DFT results

compound, method, remark, result
gas-phase addition reaction of MoOCl₃ with SiH₄ giving Mo(SiH₃)(OH)Cl₃, ωB97M-V//ωB97X-D3(BJ), not checked against measurements, activation enthalpy at 298 K relative to the separated reactants on the doublet surface 148.9 kJ/mol
the gas-phase reaction Ta(OMe)5 + H2S → Ta(OMe)4(SH) + MeOH, CCSD(T)//PBE0-D3(BJ), not checked against measurements; the saddle lies below the separated products; the barrier from the reactants' complex may be much higher, "ΔH‡ (298 K), one step, relative to separated reactants 5.8 kJ/mol"